{"compound": "K3HSe2O8", "space_group": "C2/c", "method": "r2SCAN+rVV10", "W_ad on Ag(001) (r²SCAN+rVV10) [J m-2]": 0.33, "Ag(001) interface energy σ_int from r2SCAN+rVV10 [J m-2]": 1.25, "W_ad/W_coh with Ag(001) (r²SCAN+rVV10)": 0.13}
{"compound": "PbBi2Nb2O9", "space_group": "Cmc21", "method": "r2SCAN+rVV10", "W_ad on Ag(001) (r²SCAN+rVV10) [J m-2]": 0.90}